First-principles data

At the DFT (PBEsol) level, N$_3$TaW$_2$ in R32 shows a volume per atom of 10 Å^3/atom.

At the rSCAN level, CoTa$_2$W in Fm$\bar{3}$m (on the lattice of Ta2WRu) shows a D(E) averaged from about 0.2 eV below to about 0.2 eV above E$_F$ of 0.507 states/eV per atom, a ⟨v$_F$⟩ of 4.039 10⁵ m/s, a spin polarisation in the vicinity of the Fermi level of 58.73 % and a maximum site-projected spin moment of 1.494 Bohr magnetons.

According to r2SCAN meta-GGA, Al$_2$BIn$_3$Sb$_6$ in Pmm2 has an incompressibility of 52 GPa.

According to r2SCAN meta-GGA, AsCl$_6$KMg in P312 has a volume per atom of 28 Å^3/atom.